DFT results

compound, system, theory, remark, result
"near-interface Si dangling bond (back bonds to two Si, one O) with S added, HfO2/SiO2 on Si(001)", "top interface SiO2/Si(001), no. 1, 0.6 Å on the Si side", TASK, one site in one model; a lower structure may be missing; the passivant also bonds to other atoms; its rebonding leaves an atom further out short of a bond; the same calculation in HSE06 missed its lab check, transition level above valence band of Si (0/-1) 0.16 eV
interstitial H atom near the interface of a Si3N4 layer on Si(111), "0.6 Å inside a-Si3N4 from interface 1, coordinated by 1 N (q = +1) or 1 Si (q = -1)", HISS, one site in one model; a metastable level in HSE06; its rebonding leaves an atom further out short of a bond; the same calculation in HSE06 missed its lab check, transition level above valence band of Si (0/-1) 0.89 eV
interstitial O near the interfaces of Hf0.5Zr0.5O2 over SiO2 on Si(001), "0.6 Å deep in the Si from interface 1, upper Si(001) surface facing SiO2, bonds to 2 Si at charge 0 vs. 2 Si at charge -2", TASK, one site in one model; its rebonding leaves an atom further out short of a bond; the defect moves or rebonds away from this site; not converged with the cell's size; its depth differs with its charge; the same calculation in HSE06 missed its lab check, transition level above valence band of Si (0/-2) 0.65 eV
"As in the Si dangling-bond site backed by two Si and one O, near the interface between Al2O3 and Si(001)", "d = 0.6 Å into Si, interface 2: lower Si(001)/Al2O3", HISS, one site in one model; the same calculation in HSE06 missed its lab check, transition level above valence band of Si (0/-1) 0.10 eV; transition level above valence band of Si (-1/-2) 1.30 eV
near-interface V_Si in the ZrO2/SiO2/Si(001) gate stack, "site coordinated to 4 Si in the Si layer, 7.2 Å below its upper (001) interface with SiO2 (interface 1)", r2SCAN meta-GGA, one site in one model; one charge is only metastable; a nearby site is lower; a lower state of another sort isn't counted; the same calculation in HSE06 missed its lab check, transition level above valence band of Si (+2/+1) -0.29 eV
silicon monovacancy near the interface of HfO2 with the (001) face of silicon, "3.0 Å into the Si from interface 2, the lower (001) face of Si against HfO2, at a site bonded to 4 Si", TASK, one site in one model; one charge is only metastable; the same calculation in HSE06 missed its lab check, transition level above valence band of Si (-1/-2) 1.09 eV
a regular Si-Si bond with added 2 Cl near the interface of nitrided SiO2 on Si(001), 1.2 Å into the Si from interface 1, HISS, one site in one model; one charge is only metastable; the defect moves or rebonds away from this site; the same calculation in HSE06 missed its lab check, transition level above valence band of Si (+1/0) -0.46 eV; transition level above valence band of Si (0/-1) 2.00 eV
regular Si-Si bond with added H and OH near the interface of Si4O5N2 on Si(001), 0.1 Å from interface 2 on the amorphous Si4O5N2 side, HSE06 hybrid DFT, one site in one model; one charge is only metastable; a lower structure may be missing; its depth differs with its charge; this method missed its lab check, transition level above valence band of Si (+2/0) -0.34 eV; transition level above valence band of Si (+1/0) -0.76 eV
near-interface Si vacancy bearing 3 H atoms in the Si2N2O/Si(001) stack, 3.5 Å from interface 1 on the Si side, HISS, one site in one model; an unsure charge correction; a broken-symmetry spin state; the same calculation in HSE06 missed its lab check, transition level above valence band of Si (+2/+1) 0.28 eV